{"compound": "[Cd(C6H5O2)(H2O)4]+ in aqueous media", "system": "octahedral, singlet, ligand bound by 1 phenolic O and 1 phenolic OH, protonated at coordinated phenolic O; ligand, in any protonation state: catecholate", "method": "B3LYP-D4/C-PCM with 12 explicit outer waters", "mean Cd–OAr bond length [Å]": 2.239, "mean bond length from Cd to the ligand's phenolic OH [Å]": 2.389, "d_avg(Cd–OH₂) [Å]": 2.357, "number of H-bonds donated by the solute to the outer waters": 9, "number of solute–outer water hydrogen bonds with the solute as acceptor": 6}